Calculated properties

1. cubic MgNi3B (Pm-3m, No. 221), Ni_Mg⁰ center, 35-atom cell, chemical potentials of the pure elements: mBEEF (remark: doubtful: it includes the strain energy of another functional's geometry) formation energy 2.2 eV
2. triclinic HgSnS (P-1, No. 2), Hg_Sn⁰ center, 36-atom cell, chemical potentials of the pure elements: DFT-HSE06 (remark: doubtful: it includes the strain energy of another functional's geometry) formation energy 0.5 eV